HSE06 (relaxed in HSE06) run on N_O defect in a-In-Ga-Zn-O with a cation ratio of In:Ga:Zn = 1:1:4 (remark: a learned potential made the glass; not checked against measurements, and a related check on crystals missed) finished: standard deviation over sites of the effective correlation energy U = 0.61 eV
HSE06 (relaxed in HSE06) run on N_O defect in a-In-Ga-Zn-O with a cation ratio of In:Ga:Zn = 3:1:2 (remark: a learned potential made the glass; not checked against measurements, and a related check on crystals missed) finished: standard deviation over sites of the effective correlation energy U = 0.90 eV
HISS run on substitutional N at the O site in low-density amorphous InGaZnO₄ (ρ = 5.24 g/cm³) (remark: a learned potential made the glass; not checked against measurements, and a related check on crystals missed; a single hole may be bound too weakly) finished: standard deviation over sites of the effective correlation energy U = 0.68 eV
HSE06 (relaxed in HSE06) run on interstitial O in amorphous In-Zn oxide (In:Zn = 1:1) (remark: a learned potential made the glass; not checked against measurements, and a related check on crystals missed; the sites that gave a value needn't be typical) finished: standard deviation over sites of the effective correlation energy U = 0.33 eV